Simulation summary

## a free-standing (001) film of 6 cation layers cut from polar orthorhombic (Pca21) Hf0.5Zr0.5O2, polar axis c, Hf and Zr in alternate planes, 1×2 cell, with 2 × (OH⁻ added on the positive face and H⁺ added on the negative face) per 53 Å² cell
HSE06 on r²SCAN+rVV10 geometries results
remark: not checked against measurements; sensitive to the arrangement of H; the k-mesh can miss a band edge
surface ionization energy at the positive end of the polarization: 7.59 eV
IP (P⁻ surface): 6.53 eV
electron affinity E_vac − E_C on the side with positive bound polarization charge: 2.43 eV
electron affinity (negative polarization face): 1.38 eV
calculated bandgap (counting any surface states): 5.15 eV

## free-standing ZrO₂ slab (parent phase: polar orthorhombic Pca21, orientation: (011), cation layers: 8), polar c axis, +1.5% in-plane biaxial strain, 1 OH⁻ on the P+ face and 1 H⁺ on the P− face per 39 Å²
r²SCAN+rVV10 results
remark: not checked against measurements; sensitive to the arrangement of H; the k-mesh can miss a band edge
surface ionization energy at the positive end of the polarization: 6.96 eV
IP (P⁻ surface): 5.57 eV
electron affinity E_vac − E_C on the side with positive bound polarization charge: 3.29 eV
electron affinity (negative polarization face): 1.91 eV
calculated bandgap (counting any surface states): 3.66 eV

## free-standing HfO₂ slab (parent phase: polar orthorhombic Pca21, orientation: (111), cation layers: 5), polar axis c, with 1 × (O²⁻ added on the positive face and O²⁻ taken off on the negative face) per 45 Å² cell
one-shot HSE06 on r²SCAN+rVV10 orbitals and geometries results
remark: this method missed its lab check; the k-mesh can miss a band edge
bulk-referenced ionization potential of the positively polarized surface: 7.61 eV
ionisation energy from the bulk band edge (polarisation's negative face): 6.76 eV

## a free-standing (001) film of 2 cation layers cut from β (C2/m) Ga2O3, indexed on a 12.2 × 3.0 × 5.8 Å cell, bare
one-shot HSE06 on r²SCAN+rVV10 orbitals and geometries results
remark: not checked against measurements; the film left that phase as it relaxed, and what it became depends on the search; the k-mesh can miss a band edge
ionisation potential averaged over the two faces: 7.96 eV
electron affinity E_vac − E_C (avg. of both sides): 4.83 eV
calculated bandgap (counting any surface states): 3.13 eV

## free-standing α-Al₂O₃(01-12) slab (corundum, R-3c) with 8 cation layers, both surfaces with 1 × (2 F in place of one O) per 24 Å² cell each, indexed to a 4.8 Å × 4.8 Å × 13.0 Å cell
one-shot HSE06 on r²SCAN+rVV10 orbitals and geometries results
remark: not checked against measurements; the k-mesh can miss a band edge
ionisation potential averaged over the two faces: 10.29 eV
electron affinity E_vac − E_C (avg. of both sides): 3.40 eV
calculated bandgap (counting any surface states): 6.89 eV

## a free-standing (110) film of 8 cation layers cut from cubic (fluorite, Fm-3m) CeO2, bare
one-shot HSE06 on r²SCAN+rVV10 orbitals and geometries results
remark: this method missed its lab check; the k-mesh can miss a band edge
ionisation energy I from bulk E_v (mean of top and bottom faces): 6.04 eV